Calculations on CaZnO2 (C2/m, #12) with PBE+D3(BJ) (remark: doubtful: it includes the strain energy of another functional's geometry) yield an E_f of -2.20 eV/atom. Calculations on HfTi3MoN5 (R3m) with SevenNet-l3i5 (machine-learned potential) yield an E_f of -1.42 eV/atom. With PW91, we obtain for delta-molybdenum mononitride (P63mc, #186) (initial space group P63mc) (remark: doubtful: it includes the strain energy of another functional's geometry) an E_f of -0.45 eV/atom. Experiment gives MoN (phase not stated) a formation enthalpy of -17 kcal/mol. Calculations on B20 manganese monogermanide with SevenNet-l3i5 (machine-learned potential) yield an E_f of -0.16 eV/atom. With DFT (PBE), we obtain for W3MoO12 (R-3, #148) an E_f of -2.08 eV/atom. Calculations on NbCrMo (P3m1, #156) with MACE-MPA-0 (machine-learned potential) yield an E_f of 0.08 eV/atom. Calculations on Si5GeN8 (Pm) with PET-OMat-S (machine-learned potential) yield an E_f of -0.97 eV/atom. Calculations on Mo4AlSe8 (F-43m, #216) (input structure: Imm2) with DFT (PBE) (remark: doubtful: the cell's symmetry or starting geometry may have kept it from a lower structure) yield an E_f of -0.63 eV/atom. With PET-OMat-S (machine-learned potential), we obtain for CdGe2SiS5 (Cm) an E_f of -0.28 eV/atom. With DFT (PBEsol), we obtain for AuCu2Sn (P-6m2, #187) an E_f of 0.07 eV/atom. Calculations on Li2CrCoP2 (P-4m2) with WC yield an E_f of -0.64 eV/atom. With DFT-LDA, we obtain for InGaTe2 (I222, #23) an E_f of -0.23 eV/atom. With DFT (r2SCAN), we obtain for Zr5Te4 (I4/m) an E_f of -0.97 eV/atom. With DFT (PBE), we obtain for Hf6CN5 (P-3m1, #164) an E_f of -1.65 eV/atom. Calculations on Ru6GeSi (R-3m, #166) with WC (remark: doubtful: it includes the strain energy of another functional's geometry) yield an E_f of 0.08 eV/atom. Calculations on CdZn4S5 (R3m, #160) with DFT (PBEsol) (remark: doubtful: it includes the strain energy of another functional's geometry) yield an E_f of -0.76 eV/atom. Calculations on Y3ScRh4 (Im-3m, #229) with r2SCAN+SOC (remark: doubtful: it includes the strain energy of another functional's geometry) yield an E_f of -0.91 eV/atom. Calculations on MgSnO2 (P4mm) with PBE+D3(BJ) yield an E_f of -1.81 eV/atom. Calculations on WMoSe4 (Pmma) with r2SCAN+rVV10 (remark: doubtful: it includes the strain energy of another functional's geometry) yield an E_f of -0.68 eV/atom. Calculations on AuAg2Sn2 (Aea2, #41) with DFT (r2SCAN) (remark: doubtful: it includes the strain energy of another functional's geometry) yield an E_f of 0.10 eV/atom. With DFT (PBEsol), we obtain for In2AlBSb4 (Cm, #8) an E_f of 0.19 eV/atom. With AM05, we obtain for In3Ga2AlSb6 (C2, #5) (remark: doubtful: it includes the strain energy of another functional's geometry) an E_f of -0.09 eV/atom. Calculations on Nb2CuAl (Pmmm) with DFT (PBEsol) yield an E_f of -0.12 eV/atom. Calculations on LiMnSiO4 (P212121, #19) with PBE+U yield an E_f of -2.65 eV/atom.